Calculated properties

Formula, Case, Method, Remark, Result
monoclinic zirconia, "Zr-site Cr (CrZr), total magnetic moment 3 μB for q = -1 and 4 μB for q = -2", r²SCAN, such values missed their lab check, "E_rel (q = -1, from the q = -2 geometry) 2.04 eV"
clean TiN(100), "MoO2Cl2 adsorbed on a full inhibitor layer of 1-hexyne (bound by BuCCH → C6H9* + ½ H2; 5.6 per nm²), 10 Pa gas pressure, 1.78 nm² cell", transition-state theory on optB88-vdW//r2SCAN+rVV10, not checked against measurements; with estimated vibrations, "common logarithm of the fraction of sites occupied by the intact molecule at equilibrium at 400 °C, disregarding reactions -8.8"